Computed values

compound & case & method & remark & E$_{vac}$ − E$_{CBM}$ [eV] \\
\hline
GaSe & sheet & LDA & - & 3.95 \\
W2S3Se & sheet, +1% biaxial strain in its plane & PBE0@PBE & doubtful & 3.59 \\